Computed values

1. YGe (Pnma), (100) facet, 11.8 Å film: hybrid DFT (HSE06) density of states within about 0.2 eV of the Fermi level 0.535 states/eV per atom
2. Ba2Nb5O9 (P4/mmm), La substituting for Ba, 1 in 4: PET-OMat-S (machine-learned potential) substitution energy 0.14 eV
3. Cd₂Hg₂S₃Te (Pm), neutral Hg-on-Te antisite defect (Hg_Te), 32-atom cell, from the pure elements: SCAN (remark: doubtful: it includes the strain energy of another functional's geometry) formation energy 1.14 eV
4. Rb2RuI6 (Fm-3m), (111) surface, 19.1 Å film: DFT-PBEsol work function 5.28 eV
5. hexagonal GdInO₃, N substituting for O (N_O) (site 4 of 4), 1 in 18: DFT-PBEsol (remark: doubtful) net spin moment of the cell 43 μB
6. Ba₄N₂ClI (C2/m): DFT-PBEsol (remark: doubtful: it relaxed to a cell whose proportions differ from the given one's by over 8%) hole mass (harmonic mean over directions) 1.444 m_e
7. Sc₅CNCl₇ (P1), close pair: MS-B86bl density of states within about 0.4 eV of the Fermi level 0.201 states/eV per atom
8. MgSnAt₄ (C2/m): vdW-DF-cx hole mass (harmonic mean over directions) 0.586 m_e
9. Y₆MnAs₂ (P6̄2m): MACE-MPA-0 (machine-learned potential) elastic constant C44 40.42 GPa, Poisson's ratio (Hill average) 0.267, longitudinal speed of sound in a polycrystal 4.287 km/s, transverse speed of sound in a polycrystal 2.418 km/s, elastic Debye temperature 274.8 K
10. HfNb₂CN₂ (I4mm), (110) facet, 8.9 Å film: hybrid DFT (HSE06) density of states within about 0.2 eV of the Fermi level 0.232 states/eV per atom
11. PuTe (Fm-3m), Y substituting for Pu, 1 in 16: DFT-PBEsol (remark: doubtful) substitution energy -0.45 eV
12. La6RhSn2 (P-62m), (10-10) surface, 22.0 Å film: DFT-PBEsol work function 2.66 eV
13. YRh₃Sn₂ (P6mm), neutral Sn-site vacancy (V_Sn), 36-atom cell: hybrid DFT (HSE06) density of states within about 0.4 eV of the Fermi level 0.324 states/eV per atom
14. RaHN (I4mm), neutral H interstitial (Hᵢ), 24-atom cell: DD-PBE0 (remark: doubtful) computed widest gap near the Fermi level 1.134 eV
15. Cd₄ZnS₅ (I4̄): DFT (r2SCAN) formation energy -0.83 eV per atom
16. In₅Sn (R32), (101̄0) facet, 9.9 Å film: DFT (LDA) (remark: doubtful: it includes the strain energy of another functional's geometry) surface energy 0.48 J/m²
17. AcZn₂PN₄ (I4̄2m): hybrid DFT (HSE06) computed widest gap near the Fermi level 2.723 eV, computed gap between filled and empty levels 2.723 eV
18. Zr4Ir4Si3Ge (Pm): SevenNet-0 (machine-learned potential) shear modulus (Hill average) 42.68 GPa, Young's modulus (Hill average) 118.4 GPa, highest zone-centre vibration of the computed cell 353.8 cm⁻¹, energy of mixing from ZrIrGe and ZrIrSi in the Pnma structure 4.739 meV/atom, Poisson's ratio (Hill average) 0.388, longitudinal speed of sound in a polycrystal 4.641 km/s
19. Ag, (311) film, about 10 Å thick, with Pt for the outermost Ag: hybrid DFT (HSE06) computed band gap 0.00 eV
20. Ti2FeIn (P-1): DFT (r2SCAN) density of states within about 0.4 eV of the Fermi level 0.729 states/eV per atom
21. Ta₇W₅ (Cmmm): DFT-PBEsol density of states within about 0.4 eV of the Fermi level 0.800 states/eV per atom
22. MgZnHfO₄ (Cm): mBJ computed band gap 5.30 eV
23. MgNi₂Al (P4/mmm): DFT-PBEsol bulk modulus 122 GPa
24. Pb₈Se₃Te₅ (Pmm2), neutral Pb-site vacancy (V_Pb) (site 2 of 6), 32-atom cell, from the pure elements: MS0 (remark: doubtful: it includes the strain energy of another functional's geometry) formation energy 1.97 eV
25. NbW₃ (P4₂/mmc): HSEsol density of states within about 0.4 eV of the Fermi level 0.527 states/eV per atom
26. Mg6ZnAl (P-6m2), neutral Al vacancy, 48-atom cell, from the pure elements: DFT (r2SCAN) formation energy 0.70 eV
27. Si₂SSe₃ (Cm), Te substituting for Se (Te_Se) (site 1 of 3), 1 in 24: r2SCAN+D3(BJ) computed widest gap near the Fermi level 2.174 eV, computed gap between filled and empty levels 2.174 eV
28. Ca₆Pt₅Au (Immm), (001) facet, 7.3 Å film: HISS (remark: doubtful) work function 3.11 eV
29. BaZn2Si2 (I4/mmm), neutral Ba vacancy, 25-atom cell: DFT (r2SCAN) mean outward shift of the defect site's first shell of neighbours -0.070 Å, largest shift of a host atom 0.150 Å
30. Ca₅Pb₃ (P6₃/mcm), (101̄1) facet, 10.4 Å film: HSE12s (remark: doubtful: the gap is so narrow that the bands may be crossed or inverted) computed smallest direct gap 0.219 eV
31. La₉In₃N₂ (P3̄m1), C substituting for N (C_N), 1 in 4: DFT (r2SCAN) lattice constant a 7.293 Å, lattice constant c 8.950 Å, mean distance from the doped site to its 6 nearest neighbours 2.570 Å, change in volume per atom 0.741 %
32. BaZnGa (Pnma): DFT (r2SCAN) lattice constant a 8.190 Å, lattice constant b 4.964 Å, lattice constant c 7.565 Å